{"compound": "a-InGaO (In:Ga = 2:1)", "system": "Ga atom (neighbours O at 1.85, 1.86 and 1.88 Å; H at 1.59 Å; nearest metal Ga at 3.04 Å; 1.59 Å from the defect) at an O vacancy with one H 2.7 Å away (charge 0; as H on metal; the missing O was bonded to 2 In and 2 Ga; the metals nearest to the vacant site are In at 1.9 Å, Ga at 2.1 Å, In at 2.2 Å, Ga at 2.5 Å and Ga at 3.6 Å)", "method": "r²SCAN", "remark": "a learned potential made the glass; this form is never the stable one in HSE06", "net s spin on the atom (in its PAW sphere) [electrons]": 0.003, "net p spin on the atom (in its PAW sphere) [electrons]": 0.013, "net d spin on the atom (in its PAW sphere) [electrons]": 0.004}
{"compound": "tetragonal HfO₂ (P42/nmc) with anion-sublattice substitution of 3.12% N and 3.12% H", "system": "stress-free, Hf32O60N2H2 cell", "method": "r²SCAN+rVV10", "effective coordination number of Hf": 6.6, "mean bond length of Hf [Å]": 2.137, "effective coordination number of O": 3.3, "mean bond length of O [Å]": 2.140, "effective coordination number of H": 2.3, "mean bond length of H [Å]": 2.048}
{"compound": "a-InZnO (In:Zn = 1:5)", "system": "O atom (bonded to 1 In and 3 Zn; 1.94 Å from the defect) at interstitial H (charge -1; as a hydroxyl; nearest metals Zn at 2.4 Å, Zn at 2.5 Å, Zn at 2.7 Å, Zn at 2.8 Å and In at 2.8 Å)", "method": "LAK on r²SCAN geometries", "remark": "such values missed their lab check; a learned potential made the glass; it may ionize in a larger cell; metals trap two of the electrons, and in HSE06 such forms are almost never as stable as charge +1; includes a lasting rearrangement of the glass", "quadrupole coupling C_Q of ¹⁷O [MHz]": -1.59}
{"compound": "N₅Ta₄", "space_group": "#87", "system": "zinc interstitial migration", "method": "r²SCAN", "Bader charge of Zn (in the lowest state) [e]": 1.20, "magnetic moment of Zn (in the lowest state) [μB]": 0, "relaxation volume (in the lowest state) [Å³]": 5.4, "shortest Zn-N distance (in the lowest state) [Å]": 2.14}
{"compound": "gaseous PCl", "system": "name: phosphorus monochloride", "method": "binary-encounter-Bethe (BEB) theory on G0W0 levels//ωB97X-D3(BJ)", "remark": "this method missed its lab check", "peak total electron-impact ionization cross section [Å²]": 7.22}
{"compound": "near-interface H_i at the GaN(0001)/Al₂SiO₅ interface", "system": "5.1 Å into the GaN from interface 2, the N face, (000-1), of GaN against Al2SiO5, bonded to 1 N at charge +1, bonded to 3 Ga at charge -1", "method": "HISS", "remark": "one site in one model; shallow levels aren't counted", "stable charge with the Fermi level at the VBM of GaN [e]": 1, "stable charge with the Fermi level at the CBM of GaN [e]": -1}
{"compound": "pristine Rh(111) slab", "system": "band of the symmetric N-C stretch of CH3 bonded to N (one mode per cell) at the reacting site after the step SiMe3(NMe2) → SiMe3* + NMe2*, 1.0 nm² cell", "method": "r²SCAN+rVV10", "remark": "not checked against measurements; the product may have lower forms", "infrared intensity (per cell, field normal to the surface) [km/mol]": 4.0}
{"compound": "bare WC(0001), ending in W", "system": "ordered monolayer of the phosphonic acid C4H11O3P (R-PO(OH)2 → RPO3H* + ½ H2, R = butyl), 3.42 molecules per nm², 1 per cell", "method": "rev-vdW-DF2", "remark": "this kind of calculation missed its lab check; such tilts were far too large", "tilt of the tails from the surface normal [degrees]": 52}